Simulation summary

DFT (r2SCAN) run on amorphous-phase InGaZnO4, Ga atom (with a share of the trapped electrons; neighbours O at 1.92, 1.93 and 1.96 Å; nearest metal Zn at 2.49 Å; 1.6 Å from the defect) at an O vacancy holding one H (charge -1; as H on metal; the missing O was bonded to 2 Ga and 1 Zn; nearest metals Ga at 1.6 Å, Zn at 1.6 Å, Ga at 1.9 Å, Zn at 3.6 Å and Ga at 3.8 Å) (remark: a learned potential made the glass; metals trap two of the electrons, and in HSE06 such forms are almost never as stable as charge +1; includes a lasting rearrangement of the glass) finished: Δns in the atomic sphere relative to the same atom without the defect = 0.12